Simulation summary

Sc2Hf2Pd9Pt3 [I4/mmm] by MACE-MPA-0 (machine-learned potential) -> shear modulus (Hill average) 85.05 GPa, Young's modulus (Hill average) 221.2 GPa, highest zone-centre vibration of the computed cell 226.1 cm⁻¹, energy of mixing from ScHfPt6 and ScHfPd6 in the P4/mmm structure -4.095 meV/atom, Poisson's ratio (Hill average) 0.300, longitudinal speed of sound in a polycrystal 4.845 km/s
Co5 Ni6 Pd1 [#65] by EAM (force field) -> shear modulus (Hill average) 67.14 GPa, Young's modulus (Hill average) 178.5 GPa, Poisson's ratio (Hill average) 0.330, longitudinal speed of sound in a polycrystal 5.371 km/s, transverse speed of sound in a polycrystal 2.708 km/s, elastic Debye temperature 401.8 K
Co5 Fe2 Ni4 Pd1 [#12] by EAM (force field) -> shear modulus (Hill average) 58.09 GPa, Young's modulus (Hill average) 155.7 GPa, highest zone-centre vibration of the computed cell 301.8 cm⁻¹, energy of mixing from Fe2Co5Ni5 and Fe2Co5Pd5 in the C2/m structure 7.839 meV/atom, Poisson's ratio (Hill average) 0.340, longitudinal speed of sound in a polycrystal 5.164 km/s
Cu1 In8 Ir3 [#221] by PET-MAD-S 1.6 (machine-learned potential) -> shear modulus (Hill average) 26.66 GPa, Young's modulus (Hill average) 73.47 GPa, highest zone-centre vibration of the computed cell 175.1 cm⁻¹, energy of mixing from IrIn2 and CuIn2 in the Fm-3m structure -7.262 meV/atom, Poisson's ratio (Hill average) 0.378, longitudinal speed of sound in a polycrystal 3.670 km/s
Pb6 S8 Se3 Sn6 Te1 [#8] by PET-OMAD-S (machine-learned potential) -> shear modulus (Hill average) 24.86 GPa, Young's modulus (Hill average) 64.36 GPa, highest zone-centre vibration of the computed cell 216.1 cm⁻¹, energy of mixing from Pb3Sn3S4Se2 and Pb3Sn3S4Te2 in the P3m1 structure 2.846 meV/atom, Poisson's ratio (Hill average) 0.295, longitudinal speed of sound in a polycrystal 3.522 km/s
Bi1 Mo1 Ti4 [#12] by PET-MAD-S 1.6 (machine-learned potential) -> shear modulus (Hill average) 49.61 GPa, Young's modulus (Hill average) 130.5 GPa, Poisson's ratio (Hill average) 0.315, longitudinal speed of sound in a polycrystal 4.872 km/s, transverse speed of sound in a polycrystal 2.531 km/s, elastic Debye temperature 323.3 K
PtCo2RuAl4 [I4/mmm] by PET-OMat-S (machine-learned potential) -> shear modulus (Hill average) 88.89 GPa, Young's modulus (Hill average) 229.7 GPa, highest zone-centre vibration of the computed cell 407.8 cm⁻¹, Poisson's ratio (Hill average) 0.292, longitudinal speed of sound in a polycrystal 5.993 km/s, transverse speed of sound in a polycrystal 3.250 km/s
Au4 Cu1 Ga2 Sr1 [#166] by PET-OMat-S (machine-learned potential) -> shear modulus (Hill average) 16.60 GPa, Young's modulus (Hill average) 45.91 GPa, elastic constant C11 115.7 GPa, elastic constant C12 67.01 GPa, elastic constant C13 43.48 GPa, elastic constant C33 73.76 GPa
Ge6 S3 Se1 Sn2 Te4 [#6] by PET-OMat-S (machine-learned potential) -> shear modulus (Hill average) 16.74 GPa, Young's modulus (Hill average) 42.66 GPa, highest zone-centre vibration of the computed cell 229.2 cm⁻¹, energy of mixing from SnGe3Se2Te2 and SnGe3S2Te2 in the R3m structure 9.439 meV/atom, Poisson's ratio (Hill average) 0.274, longitudinal speed of sound in a polycrystal 3.168 km/s
Ag1 Ga5 Mg4 [#123] by PET-MAD-S 1.6 (machine-learned potential) -> shear modulus (Hill average) 18.67 GPa, Young's modulus (Hill average) 50.62 GPa, elastic constant C11 88.98 GPa, elastic constant C12 33.87 GPa, elastic constant C13 47.17 GPa, elastic constant C33 94.88 GPa
C2 Ge16 Pb1 Si1 [#6] by PET-MAD-S 1.6 (machine-learned potential) -> shear modulus (Hill average) 39.07 GPa, Young's modulus (Hill average) 98.70 GPa, highest zone-centre vibration of the computed cell 630.6 cm⁻¹, energy of mixing from SiGe8C and PbGe8C in the R3m structure 2.264 meV/atom, Poisson's ratio (Hill average) 0.263, longitudinal speed of sound in a polycrystal 4.684 km/s
Al1 Au2 Cu2 Ga3 Ta16 [#97] by PET-MAD-S 1.6 (machine-learned potential) -> shear modulus (Hill average) 101.5 GPa, Young's modulus (Hill average) 259.3 GPa, highest zone-centre vibration of the computed cell 393.9 cm⁻¹, energy of mixing from Ta8CuAuGa2 and Ta8CuAuAl2 in the P422 structure 3.339 meV/atom, Poisson's ratio (Hill average) 0.277, longitudinal speed of sound in a polycrystal 4.694 km/s
As1 P1 Sr2 Zn1 [#36] by PET-OMat-S (machine-learned potential) -> shear modulus (Hill average) 26.69 GPa, Young's modulus (Hill average) 66.54 GPa, Poisson's ratio (Hill average) 0.246, longitudinal speed of sound in a polycrystal 4.291 km/s, transverse speed of sound in a polycrystal 2.490 km/s, elastic Debye temperature 275.1 K
Mo11 V1 [#71] by PET-MAD-S 1.6 (machine-learned potential) -> shear modulus (Hill average) 101.2 GPa, Young's modulus (Hill average) 254.3 GPa, Poisson's ratio (Hill average) 0.257, longitudinal speed of sound in a polycrystal 5.602 km/s, transverse speed of sound in a polycrystal 3.205 km/s, elastic Debye temperature 424.8 K
Au3 Rh2 Y3 [#189] by MACE-MPA-0 (machine-learned potential) -> shear modulus (Hill average) 35.61 GPa, Young's modulus (Hill average) 95.08 GPa, elastic constant C11 151.7 GPa, elastic constant C12 77.60 GPa, elastic constant C13 73.67 GPa, elastic constant C33 118.7 GPa
Fr1 I2 K1 [#166] by PET-MAD-S 1.6 (machine-learned potential) -> shear modulus (Hill average) 4.59 GPa, Young's modulus (Hill average) 11.85 GPa, elastic constant C11 13.26 GPa, elastic constant C12 5.16 GPa, elastic constant C13 8.10 GPa, elastic constant C33 18.66 GPa
Si2 Ti2 W1 [#127] by DFT-r2SCAN (remark: doubtful: the k-mesh, or the interpolation on it, may be too coarse) -> shear modulus (Hill average) 127.7 GPa, Young's modulus (Hill average) 313.4 GPa, elastic constant C11 387.0 GPa, elastic constant C12 143.9 GPa
Rb2 S4 Se1 Te1 [#1] by MACE-MPA-0 (machine-learned potential) -> shear modulus (Hill average) 3.75 GPa, Young's modulus (Hill average) 9.73 GPa, highest zone-centre vibration of the computed cell 448.9 cm⁻¹, Poisson's ratio (Hill average) 0.296, longitudinal speed of sound in a polycrystal 2.048 km/s, transverse speed of sound in a polycrystal 1.103 km/s
As1 Hf1 Mg1 [#69] by PET-OMat-S (machine-learned potential) -> shear modulus (Hill average) 32.80 GPa, Young's modulus (Hill average) 85.15 GPa, Poisson's ratio (Hill average) 0.298, longitudinal speed of sound in a polycrystal 3.881 km/s, transverse speed of sound in a polycrystal 2.082 km/s, elastic Debye temperature 253.7 K
Ba3 Ca1 O6 Sr2 [#5] by rigid-ion Morse (force field) -> shear modulus (Hill average) 36.10 GPa, Young's modulus (Hill average) 92.04 GPa, highest zone-centre vibration of the computed cell 459.3 cm⁻¹, energy of mixing from Sr5CaO6 and Ba5CaO6 in the C2/m structure 9.581 meV/atom, Poisson's ratio (Hill average) 0.275, longitudinal speed of sound in a polycrystal 4.600 km/s
chalcopyrite CdSiSb₂ by DFT-PBEsol -> shear modulus (Hill average) 24.26 GPa, Young's modulus (Hill average) 62.91 GPa, elastic constant C11 75.21 GPa, elastic constant C12 39.62 GPa, elastic constant C13 41.36 GPa, elastic constant C33 68.78 GPa
Co3 Fe6 Mn1 Ni6 [#107] by MEAM (force field) -> shear modulus (Hill average) 64.72 GPa, Young's modulus (Hill average) 173.9 GPa, highest zone-centre vibration of the computed cell 301.5 cm⁻¹, energy of mixing from Mn2Fe3Ni3 and Co2Fe3Ni3 in the P4mm structure 1.544 meV/atom, Poisson's ratio (Hill average) 0.344, longitudinal speed of sound in a polycrystal 5.708 km/s
Co1 Cr2 Ga1 O6 [#146] by DFT-PBEsol -> shear modulus (Hill average) 106.5 GPa, Young's modulus (Hill average) 278.4 GPa, elastic constant C11 384.9 GPa, elastic constant C12 178.0 GPa
H2 S2 Zr1 [#12] by r2SCAN+D3(BJ) -> shear modulus (Hill average) 13.72 GPa, Young's modulus (Hill average) 33.24 GPa, Poisson's ratio (Hill average) 0.212
As4 Ga4 In1 P1 [#160] by DFT-PBEsol -> shear modulus (Hill average) 39.09 GPa, Young's modulus (Hill average) 98.28 GPa, elastic constant C11 124.7 GPa, elastic constant C12 41.12 GPa, elastic constant C13 34.17 GPa, elastic constant C33 139.3 GPa
Co3 Ni3 Pt1 [#176] by EAM (force field) -> shear modulus (Hill average) 67.02 GPa, Young's modulus (Hill average) 180.2 GPa, elastic constant C11 284.5 GPa, elastic constant C12 164.8 GPa, elastic constant C13 126.5 GPa, elastic constant C33 327.1 GPa
ScAgTiSe4 [Imma] by PET-OMAD-S (machine-learned potential) -> shear modulus (Hill average) 20.21 GPa, Young's modulus (Hill average) 55.06 GPa, highest zone-centre vibration of the computed cell 288.5 cm⁻¹, Poisson's ratio (Hill average) 0.362, longitudinal speed of sound in a polycrystal 4.187 km/s, transverse speed of sound in a polycrystal 1.947 km/s
LaRhGa [P4/nmm] by PET-MAD-S 1.6 (machine-learned potential) -> shear modulus (Hill average) 27.58 GPa, Young's modulus (Hill average) 69.84 GPa, elastic constant C11 99.76 GPa, elastic constant C12 43.78 GPa, elastic constant C13 29.31 GPa, elastic constant C33 61.73 GPa
La1 Sn1 Zn1 [#139] by DFT-r2SCAN -> shear modulus (Hill average) 32.79 GPa, Young's modulus (Hill average) 82.73 GPa, Poisson's ratio (Hill average) 0.261, longitudinal speed of sound in a polycrystal 3.876 km/s, transverse speed of sound in a polycrystal 2.203 km/s, elastic Debye temperature 244.7 K
Ca2 Ga1 Pd6 [#12] by PET-OMAD-S (machine-learned potential) -> shear modulus (Hill average) 36.48 GPa, Young's modulus (Hill average) 98.62 GPa, Poisson's ratio (Hill average) 0.352, longitudinal speed of sound in a polycrystal 4.396 km/s, transverse speed of sound in a polycrystal 2.101 km/s, elastic Debye temperature 270.4 K
Cd3 S2 Te3 Zn2 [#44] by PET-OMAD-S (machine-learned potential) -> shear modulus (Hill average) 17.40 GPa, Young's modulus (Hill average) 46.88 GPa, Poisson's ratio (Hill average) 0.347, longitudinal speed of sound in a polycrystal 3.677 km/s, transverse speed of sound in a polycrystal 1.778 km/s, elastic Debye temperature 196.8 K
C1 Te2 Y4 [#12] by PET-OMAD-S (machine-learned potential) -> shear modulus (Hill average) 46.24 GPa, Young's modulus (Hill average) 112.7 GPa, Poisson's ratio (Hill average) 0.218, longitudinal speed of sound in a polycrystal 4.569 km/s, transverse speed of sound in a polycrystal 2.742 km/s, elastic Debye temperature 313.0 K